[r2SCAN] orthorhombic TlCaBr₃ (Pnma, orthorhombic): net magnetic moment = 0.00 μB per atom
[r2SCAN] tetragonal EuMg₂Si₂ (P4/mmm, tetragonal): shear modulus = 47 GPa, Young's modulus = 111 GPa
[r2SCAN] hexagonal NaRhPtZn₃ (P6/mmm, hexagonal): shear modulus = 38 GPa, Young's modulus = 101 GPa
[HSE06] tetragonal K₂MgCrF₆ (P4/mmm, tetragonal): volume = 13.9 Å³ per atom
[r2SCAN] trigonal LiLuMgAs₂ (P3m1, trigonal): shear modulus = 49 GPa, Young's modulus = 117 GPa
[r2SCAN] orthorhombic YMnNi (Imma, orthorhombic): largest atomic moment = 3.47 μB, magnetisation = 0.73 T, size of the spin polarisation at Fermi level = 28 %, lead of parallel spins over the best other order = 75 meV per magnetic atom
[HSEsol] triclinic La₄RuBrCl₃ (P1̄, triclinic): net magnetic moment = 0.00 μB per atom
[PBE] Cs2MgSiO4 (Cmc21): density = 4.02 g/cm³, energy above competing phases = -13 meV/atom, cohesive energy = 4.88 eV/atom
[r²SCAN+rVV10] CaBe2As2 (P-3m1): density = 3.95 g/cm³, energy above competing phases = -116 meV/atom, cohesive energy = 3.99 eV/atom
[r2SCAN] orthorhombic CsCu₂IBr₂ (Cmcm, orthorhombic): formation energy = -0.89 eV per atom
[PBE] Fe2Ga (I4/mcm): formation energy = 0.11 eV per atom
[r²SCAN+U+rVV10 fit to orders, mean field] cubic Rb₂MnCl₆ (Fm3̄m, cubic): mean-field Néel temperature by the fit to orders = 7 K
[HSE06] IrAsP (P21/c): calculated band gap = 1.32 eV
[r²SCAN+U] orthorhombic LiCrTiO₄ (Pmc2₁, orthorhombic): volume = 10.0 Å³ per atom
[r²SCAN+U] tetragonal Pb₂Fe₂O₅ (I4/mmm, tetragonal): largest atomic moment = 3.65 μB, magnetisation = 0.00 T, lead of parallel spins over the best other order = -280 meV per magnetic atom
[r2SCAN] KNaSrSn (F-43m): volume = 33.2 Å³ per atom